First-principles data

We ran r²SCAN on C5TaTi5 in C2/m and found that its plasma energy ħω_p is 3.26 eV, its √⟨v_F²⟩ is 3.72 ×10⁵ m/s, its electrical resistivity times electron MFP is 18.7 ×10⁻¹⁶ Ω m², its lowest Drude plasma frequency is 3.06 eV, its largest principal value of ω_p is 3.57 eV and its ρ × λ (best axis) is 16.1 ×10⁻¹⁶ Ω m².